(010)-oriented NiSi (Pnma axes, b shortest) with 7.1 hydrogen atoms per square nanometer adsorbed on its previously bare surface, surface unit cell of 1.13 nm²; r2SCAN+rVV10 (remark: a rebuilt layer, which a real surface needn't reach; the starting surface has a lower form); number of cleaved back bonds in the supercell: 4
initially bare Cu(110), after adsorbing 11.2 Cl per nm², 0.72 nm² cell; r2SCAN+rVV10 (remark: a rebuilt layer, which a real surface needn't reach); number of cleaved back bonds in the supercell: 10
a rearranged form of amorphous Al2O3 with F, after adsorbing 1.8 HF per nm², 1.11 nm² cell; r2SCAN+rVV10 (remark: a rebuilt layer, which a real surface needn't reach; one patch of a glass that a learned potential made); number of cleaved back bonds in the supercell: 2
H-passivated Si(111) (one H per top Si atom) in which 5.2 H/nm² have been swapped for I, surface unit cell of 1.15 nm²; r2SCAN+rVV10; number of cleaved back bonds in the supercell: 0.0
fluorinated rutile SnO2(110), with 4.7 terminal F and 4.7 bridging F per nm², after replacing 0.8 O per nm² by 2 F each, 1.29 nm² cell; r2SCAN+rVV10 (remark: a rebuilt layer, which a real surface needn't reach; sensitive to the slab's thickness); number of cleaved back bonds in the supercell: 3
rearranged OH-terminated amorphous SiO₂ with 1.4 OH/nm² replaced by F, surface unit cell of 1.45 nm²; r2SCAN+rVV10 (remark: one patch of a glass that a learned potential made); number of cleaved back bonds in the supercell: 0.0
a rearranged form of amorphous InGaZnO4 with OH, after replacing 1.7 OH per nm² by Br, 1.16 nm² cell; r2SCAN+rVV10 (remark: one patch of a glass that a learned potential made); number of cleaved back bonds in the supercell: 0.0
a rearranged form of amorphous Si3N4 with NH2 and NH, after adsorbing 5.2 HF per nm², 1.16 nm² cell; r2SCAN+rVV10 (remark: a rebuilt layer, which a real surface needn't reach; one patch of a glass that a learned potential made); number of cleaved back bonds in the supercell: 7
amorphous HfO₂ with 6.7 × 10¹⁴ OH cm⁻² originally, after conversion of 1.7 × 10¹⁴ cm⁻² of them to Cl, surface unit cell of 1.20 nm²; r2SCAN+rVV10 (remark: a rebuilt layer, which a real surface needn't reach; one patch of a glass that a learned potential made); number of cleaved back bonds in the supercell: 1
hydroxylated anatase TiO₂(001) with a terminal OH coverage of 4.7 per nm², in which 0.8 OH per nm² have been replaced by Br, surface unit cell of 1.28 nm²; r2SCAN+rVV10 (remark: a rebuilt layer, which a real surface needn't reach); number of cleaved back bonds in the supercell: 1
monolayer MoS₂ with 11.5 O per nm² adsorbed, surface unit cell of 1.40 nm²; r2SCAN+rVV10 (remark: a rebuilt layer, which a real surface needn't reach); number of cleaved back bonds in the supercell: 15
HBr-covered InP(110) (8.2 HBr/nm², initially bare), surface unit cell of 1.47 nm²; r2SCAN+rVV10 (remark: a rebuilt layer, which a real surface needn't reach); number of cleaved back bonds in the supercell: 11